{"compound": "Cu6GaAl", "space_group": "Pmm2", "system": "(010) surface", "method": "RPBE", "ΔE_H (RPBE) [eV]": -0.16, "CH3 adsorption energy (RPBE) [eV]": 1.07, "DFT-RPBE adsorption energy of atomic hydrogen minus that of CH3 [eV]": -1.22}
{"compound": "(211)-oriented CsCl-type ScRh surface", "method": "DFT (r2SCAN)", "work function Φ [eV]": 3.38}
{"compound": "monoclinic Zr7Te5", "space_group": "C2/m, No. 12", "method": "r²SCAN+rVV10", "formation energy per atom [eV/atom]": -0.87}
{"compound": "Zn PKA in GaP (ε = −1%)", "method": "VASP (LDA)", "displacement threshold Td [eV]": 7.05, "knock-on threshold electron energy [keV]": 179, "Frenkel energy [eV]": 4.23, "activation energy Ea for return to the lattice site [eV]": 0.308}
{"compound": "tetragonal HfPd2", "space_group": "I4/mmm, No. 139", "method": "DFT (r2SCAN)", "net spin moment [μB/atom]": 0.00}
{"compound": "hexagonal MoSe2", "space_group": "P-62c, No. 190", "method": "optB86b-vdW", "interlayer sliding barrier [meV/Å²]": 0.24, "sliding energy barrier (higher value if there are two interlayer gaps) [meV/Å²]": 0.24}
{"compound": "(0001)-oriented rhombohedral Hf2CS2 surface", "space_group": "R-3m, No. 166", "method": "DFT (r2SCAN)", "surface energy per unit area [J/m^2]": 0.05}
{"compound": "orthorhombic Li3GaO3", "space_group": "C222_1, No. 20", "method": "DFT (r2SCAN)", "formation energy per atom [eV/atom]": -2.06}